DFT results

NiAs-type BiPt (11-20) surface, 6.5 Å film; DFT (PBEsol); γ_surf 0.83 J/m²
Sc4InN5 (Immm), (010) surface, 9.0 Å film; DFT (LDA) (remark: doubtful: it includes the strain energy of another functional's geometry); γ_surf 1.40 J/m²